D022 titanium trialuminide (I4/mmm) (pressure: 1.5 GPa) was studied in PET-OMAD-S (machine-learned potential) (remark: without LO-TO splitting), where its top zone-centre optical mode equals 343 1/cm.